First-principles data

crystal & symmetry & method & remark & energy of mixing from NaO and NaS in the P-62m structure [meV/atom] \\
\hline
Na$_{3}$S$_{2}$O & P3, #143 & PBE+D3(BJ) & doubtful: it includes the strain energy of another functional's geometry & -36.74 \\